Calculated properties

## hydrogenated amorphous carbon with 36 atomic percent hydrogen (simulated as C96H54), reaction C=C + HBr → C(Br)-CH of one molecule with one C=C bond, at one 1.34 Å bond picked as typical, with the attacked C bonded to 1 H and 2 C, and the double bond's other C to 3 C at angles of 113° and 127° to the bond, in the product
r2SCAN+rVV10 results
remark: the glass is a bond-switching model
distance from the attacked C to the double bond's other C: 1.52 Å
distance between the attacked C and the Br of the molecule: 1.95 Å
distance between the attacking molecule's bromine and the transferring hydrogen: 2.35 Å
distance from the double bond's other C to the transferred H: 1.08 Å